Calculated properties

Q: What does PBE0-D3(BJ)//ωB97X-D3(BJ) give for the gas-phase dissociative electron attachment e⁻ + YH(tBu)2 → YH(tBu)⁻ (rearranged) + tBu (remark: not checked against measurements)?
A: The thermochemical threshold energy at 0 K is 1.66 eV.

Task: estimate the r2SCAN-D4//ωB97X-D3(BJ) result for the gas-phase dissociative electron attachment e⁻ + LaPhCl2 → LaCl2 + Ph⁻ (remark: not checked against measurements).
Answer: thermochemical threshold energy at 0 K 2.28 eV

Task: estimate the ωB97M-V//ωB97X-D3(BJ) result for the gas-phase ion-pair formation e⁻ + Co(CO)(NO)(py) → Co(CO)(py)⁺ + NO⁻ + e⁻ (py: pyridine) (remark: not checked against measurements; spin-contaminated).
Answer: thermochemical threshold energy at 0 K 6.86 eV

Q: What does B2GP-PLYP-D3(BJ)//ωB97X-D3(BJ) give for the gas-phase dissociative ionization e⁻ + PH(NEtMe)2 → PH(NEtMe)⁺ + NEtMe + 2 e⁻ (remark: not checked against measurements)?
A: The thermochemical threshold energy at 0 K is 9.33 eV.

Q: What does B2GP-PLYP-D3(BJ)//ωB97X-D3(BJ) give for the gas-phase dissociative ionization e⁻ + AlH2(SMe) → AlH2 + SMe⁺ (rearranged) + 2 e⁻ (remark: not checked against measurements)?
A: The thermochemical threshold energy at 0 K is 11.76 eV.

Task: estimate the CCSD(T)//ωB97X-D3(BJ) result for the gas-phase dissociative electron attachment e⁻ + ZnEt2(OH2) → ZnEt(OH2)⁻ (as loosely held pieces) + C2H5 (remark: not checked against measurements).
Answer: thermochemical threshold energy at 0 K 1.90 eV

Q: What does B2GP-PLYP-D3(BJ)//ωB97X-D3(BJ) give for the gas-phase dissociative electron attachment e⁻ + SbH2(OtBu) → SbH2 + OtBu⁻ (remark: not checked against measurements)?
A: The thermochemical threshold energy at 0 K is 0.96 eV.

Q: What does ωB97M-V//ωB97X-D3(BJ) give for the gas-phase dissociative ionization e⁻ + AsMe2(OtBu) → AsMe(OtBu) + CH3⁺ + 2 e⁻ (remark: not checked against measurements)?
A: The thermochemical threshold energy at 0 K is 12.42 eV.